Simulation summary

Compound; Symmetry; Functional; Result; observed
AlOsNaH6; P312; r2SCAN+rVV10; calculated band gap 2.64 eV; -
Ga2CaAsH2; P1; r2SCAN meta-GGA; volume 17.4 Å³/atom; -
PdSeBr2; P-1; r2SCAN+rVV10; "density-of-states mass of the electrons 1.13 mₑ; electron mass in the lightest direction 0.45 mₑ; electron mass in the heaviest direction 1.08 mₑ; electrons' distance to the next band at their edge 0.19 eV; density-of-states mass of the holes 3.78 mₑ; hole mass in the lightest direction 0.53 mₑ"; -
OsP3; Pnma; r2SCAN meta-GGA; net magnetic moment 0.00 μB/atom; -
Zn8MoMg; P-3m1; r2SCAN meta-GGA; volume 14.6 Å³/atom; -
Cu4MgDy; F-43m; r2SCAN meta-GGA; volume 15.2 Å³/atom; -
SnF2; Cmcm; rev-vdW-DF2; formation energy -2.30 eV/atom; SnF2 (monoclinic, C2/c): formation enthalpy = -649 kJ/mol, or -2.24 eV/atom
Na5AgGe2S7; C2/c; r2SCAN meta-GGA; "density 2.92 g/cm³; energy above competing phases -5 meV/atom; cohesive energy 3.41 eV/atom"; Na5AgGe2S7 (monoclinic): density = 2.912 g/cm³ (calculated from X-ray cell)